Calculated properties

We ran r²SCAN+U on triclinic GdMo16O44 [P1, triclinic] and found that its elastic shear modulus is 28 GPa and its E is 66 GPa.
When marcasite-type MnSb2 is calculated with PBEsol, the mass per unit volume is 7.97 g cm⁻³, the E_hull (compound itself excluded from the hull) is 5 meV/atom and the DOS(EF) is 0.74 per eV per atom.
We ran r2SCAN on tetragonal LuMn2GaGe [I4mm, tetragonal] and found that its cell volume per atom is 17.5 Å³/atom.
We ran HSE06 on CrRh3O6 [P21/c] and found that its calculated smallest direct band-gap energy Eg,dir is 2.69 eV and its mass per unit volume is 7.42 g cm⁻³.
When cubic Mg3Sc2Si3O12 [Ia-3d, cubic] is calculated with r2SCAN, the cell volume per atom is 10.4 Å³/atom.
We ran r²SCAN+rVV10 on orthorhombic V2O5 [Pnma, orthorhombic] and found that its ΔHf is -2.48 eV/atom. In the lab, V2O5 (orthorhombic, Pmmn) shows a formation enthalpy of -1551 kJ/mol (298 K).
We ran r2SCAN on Cu4MgO3 [Ima2] and found that its cell volume per atom is 11.0 Å³/atom.
When rhombohedral Sc2Te3 [R-3c, rhombohedral] is calculated with diffusion Monte Carlo on cohesion (with LDA's fixed nodes, against r²SCAN), the DMC correction to the cohesive energy is -0.06 eV/atom.